Zr5TiIn6 (space group Immm) by DFT-r2SCAN -> formation energy per atom -0.40 eV per atom